{"compound": "aluminium nitride", "system": "defect pair of Ge at the Al position and S at the N position, charge +1, spin 1/2, about Cs symmetry, nucleus: N with 3 Al at 1.88 to 1.92 Å and 1 Ge at 1.90 Å, 1.9 Å from the atom with the most spin, mean of 2 alike", "method": "r²SCAN on HSE06 geometries", "remark": "this charge is never the stable one", "quadrupole coupling eQVzz/h of ¹⁴N [MHz]": 1.70, "net spin on the atom (in its Voronoi cell) [electrons]": 0.128}
{"compound": "beta-trisilicon tetranitride", "system": "defect pair of B at the Si position and Ge at the Si position, charge 0, spin 1/2, about Cs symmetry, nucleus: N with 3 Si at 1.74 to 1.75 Å, 2.81 Å from the atom with the most spin, mean of 2 alike", "method": "r²SCAN on HSE06 geometries", "quadrupole coupling eQVzz/h of ¹⁴N [MHz]": -1.46, "net spin on the atom (in its Voronoi cell) [electrons]": 0.088}
{"compound": "wurtzite GaN", "space_group": "P63mc", "system": "Mn on Ga's site next to interstitial F, charge 0, spin 3/2, about Cs symmetry, nucleus: N with 3 Ga at 1.93 to 2.05 Å and 1 Mn at 1.97 Å, 1.97 Å from the atom with the most spin, mean of 2 alike", "method": "r²SCAN on HSE06 geometries", "quadrupole coupling eQVzz/h of ¹⁴N [MHz]": 1.69, "net spin on the atom (in its Voronoi cell) [electrons]": -0.074}
{"compound": "hexagonal boron nitride", "system": "defect pair of C at the B position and a missing B atom, at the measured lattice, charge 0, spin 1, about Cs symmetry, nucleus: N with 1 C at 1.30 Å and 1 B at 1.45 Å, 2.77 Å from the atom with the most spin", "method": "r²SCAN on HSE06 geometries", "remark": "not fully relaxed", "quadrupole coupling eQVzz/h of ¹⁴N [MHz]": -2.25, "net spin on the atom (in its Voronoi cell) [electrons]": 0.243}